{"compound": "monoclinic ScPdBiSe3", "space_group": "P21/m", "method": "r²SCAN+rVV10 shifted to the HSE06 gap", "theoretical absorption edge offset above Eg [eV]": 0.30, "photon energy at which the direct absorption coefficient reaches 10 μm⁻¹ [eV]": 1.85, "direct absorption coefficient at 589 nm [per μm]": 20, "ideal solar cell efficiency η (thickness L = 0.5 μm, direct absorption) [%]": 13.2}
{"compound": "monoclinic TiPtSr2O6", "space_group": "P21/c", "method": "r²SCAN shifted to the HSE06 gap", "theoretical absorption edge offset above Eg [eV]": 0.19, "photon energy at which the direct absorption coefficient reaches 10 μm⁻¹ [eV]": 3.81, "direct absorption coefficient at 589 nm [per μm]": 0.00, "ideal solar cell efficiency η (thickness L = 0.5 μm, direct absorption) [%]": 6.3}